First-principles data

interstitial Si near the interface of SiO2 on Si3N4, 2.3 Å into the amorphous Si3N4 from interface 1, bonded to 2 N at charge +2, bonded to 1 N + 3 Si at charge -2 by TASK (remark: one site in one model; the glass itself may hold the carrier; its rebonding leaves an atom further out short of a bond; not converged with the cell's size; the same calculation in HSE06 missed its lab check) → E(+2/+1) − E_V, with E_V of amorphous Si3N4 0.40 eV
hydrogen interstitial close to the amorphous Al2O3/amorphous Si3N4 interface, 0.5 Å into the amorphous Al2O3 from interface 2, bonded to 1 O at charge +1, bonded to 2 Al at charge -1 by HISS (remark: one site in one model; a metastable level in HSE06; the H stays a proton, with its electrons on the stack's own atoms; its depth differs with its charge; the same calculation in HSE06 missed its lab check) → E(+1/0) − E_V, with E_V of amorphous Si3N4 2.96 eV, E(0/-1) − E_V, with E_V of amorphous Si3N4 1.59 eV